[r2SCAN] RbNa2SbSeS3 [Cm, No. 8], in the CsNa2SbSeS3 lattice (remark: without LO-TO splitting): ω_max(Γ) = 368 1/cm
[PET-OMat-S+D3(BJ) (machine-learned potential)] NaLi2InP2 [P-3m1, No. 164] (remark: without LO-TO splitting): ω_max(Γ) = 467 1/cm
[HSE06] Mg3Nb2O8 [C2/m, No. 12], -4.5% strain along [001], no Poisson relaxation (remark: without LO-TO splitting): ω_max(Γ) = 893 1/cm
[r2SCAN] BeZn3Te4 [P-43m, No. 215] (remark: without LO-TO splitting): ω_max(Γ) = 410 1/cm
[GFN1-xTB (tight binding)] Ti4ZrN4 [I4/m, No. 87], -1.5% equibiaxial strain in (001) (remark: without LO-TO splitting): ω_max(Γ) = 524 1/cm
[MACE-MPA-0 (machine-learned potential)] KGeTaO5 [C2/c] (remark: without LO-TO splitting): ω_max(Γ) = 898 1/cm
[PBEsol] HfTaB4 [Immm, No. 71] (remark: without LO-TO splitting): ω_max(Γ) = 821 1/cm
[PBEsol] NaGeO6I [P312, No. 149] (remark: without LO-TO splitting): ω_max(Γ) = 691 1/cm
[PBEsol] Rb2CuBi [Cmcm, No. 63] (remark: without LO-TO splitting): ω_max(Γ) = 219 1/cm
[PBEsol] VMo2B2 [P4/mbm, No. 127] (remark: without LO-TO splitting): ω_max(Γ) = 687 1/cm
[r2SCAN] ZnPd2Cu [Fm-3m, No. 225], -0.8% equibiaxial strain in (110) (remark: without LO-TO splitting): ω_max(Γ) = 223 1/cm
[PBEsol] WPdNi [Cmcm, No. 63] (remark: without LO-TO splitting): ω_max(Γ) = 278 1/cm
[PET-OMat-S+D3(BJ) (machine-learned potential)] AgBS2 [C2/c, No. 15] (remark: without LO-TO splitting): ω_max(Γ) = 799 1/cm
[PBEsol] Rb2AuCl [Cmcm, No. 63], -2.4% [010] uniaxial strain (remark: without LO-TO splitting): ω_max(Γ) = 162 1/cm
[PBEsol] CaMgSb [I4/mmm, No. 139] (remark: without LO-TO splitting): ω_max(Γ) = 246 1/cm
[BEEF-vdW] ScNb2Si [P4/mmm, No. 123], in the ScNb2Al lattice (remark: without LO-TO splitting): ω_max(Γ) = 305 1/cm
[PBEsol] Ra2LaSbO6 [R-3, No. 148] (remark: without LO-TO splitting): ω_max(Γ) = 703 1/cm
[r2SCAN] Nb6W [C2/m, No. 12] (remark: without LO-TO splitting): ω_max(Γ) = 218 1/cm
[MACE-MPA-0 (machine-learned potential)] W2SO5 [P4mm, No. 99], +0.5% equibiaxial strain in (110) (remark: doubtful: it relaxed to a cell whose proportions differ from the given one's by over 8%; without LO-TO splitting): ω_max(Γ) = 998 1/cm
[PBEsol] Ca2Cu4Te3Se [Cm, No. 8], at a pressure of 3 GPa (remark: without LO-TO splitting): ω_max(Γ) = 222 1/cm
[PBEsol] V2Co3 [I4/mmm, No. 139], at a pressure of 8 GPa (remark: without LO-TO splitting): ω_max(Γ) = 321 1/cm
[PET-OMat-S (machine-learned potential)] BaPt4In [F-43m, No. 216] (remark: without LO-TO splitting): ω_max(Γ) = 179 1/cm
[r2SCAN] CsHTe [P2_1/m, No. 11] (remark: without LO-TO splitting): ω_max(Γ) = 2072 1/cm
[r2SCAN] Zr8Fe3Ge [P422, No. 89] (remark: without LO-TO splitting): ω_max(Γ) = 226 1/cm